{"formula": "Na2SrSeS", "sg": "P-3m1", "case": "2:2 superlattice", "xc": "SOGGA", "volume [Å³/atom]": 25.5}